Ni(OH)F (R3m); r2SCAN+U+rVV10 (remark: the magnetic order is undecided); net spin moment 0.00 Bohr magnetons per atom
YZr4N6 (Cmcm); r²SCAN; net spin moment 0.00 Bohr magnetons per atom
HgCd2SeS2 (Imm2); r2SCAN+rVV10; net spin moment 0.00 Bohr magnetons per atom
BaPd3Sb (Imma); r2SCAN+rVV10; net spin moment 0.00 Bohr magnetons per atom
CsCu2NbTe4 (Pna21); r2SCAN+rVV10; net spin moment 0.00 Bohr magnetons per atom
Sr3MnTiO7 (Cmcm); r2SCAN+U; net spin moment 0.00 Bohr magnetons per atom
CoGa2F9 (C2/m); r²SCAN; net spin moment 0.00 Bohr magnetons per atom
BiB3O6 (C2); r2SCAN+rVV10; net spin moment 0.00 Bohr magnetons per atom
MgV2Ga4 (I4/mmm); r²SCAN; net spin moment 0.00 Bohr magnetons per atom
Sc5Sb4S (I4/mmm); r²SCAN; net spin moment 0.00 Bohr magnetons per atom
SrAl2O4 (Pnma); r²SCAN; net spin moment 0.00 Bohr magnetons per atom
SrZnO2 (P3121); r²SCAN; net spin moment 0.00 Bohr magnetons per atom
Sr2Ni5Zn12 (R-3m); r²SCAN; net spin moment 0.00 Bohr magnetons per atom
Ta3Al (Cmcm); DFT-LDA; net spin moment 0.00 Bohr magnetons per atom
Tb3GaO6 (Cmc21); HSE (remark: 4f moments left out); net spin moment 0.00 Bohr magnetons per atom
Mg8Sn8Sb15P (C2); HSEsol; net spin moment 0.00 Bohr magnetons per atom
Cu2TeSe3 (P21); HSE06+D3; net spin moment 0.00 Bohr magnetons per atom
CsTbSe4 (P4/nbm); r²SCAN (remark: 4f moments left out); net spin moment 0.00 Bohr magnetons per atom
Ti3GeO8 (C222); r²SCAN; net spin moment 0.00 Bohr magnetons per atom
BaPdGe2 (Cmcm); r2SCAN+rVV10; net spin moment 0.00 Bohr magnetons per atom
Rb4Ca3F10 (I4/mmm); r²SCAN; net spin moment 0.00 Bohr magnetons per atom
La24Al7MoO48 (Cm); HSE (remark: the magnetic order is undecided); net spin moment 0.04 Bohr magnetons per atom
m = 4 monophosphate tungsten bronze W2O4(PO4); r²SCAN; net spin moment 0.00 Bohr magnetons per atom
BaEuHfZrO6 (F-43m); HSE (remark: the magnetic order is undecided); net spin moment 0.70 Bohr magnetons per atom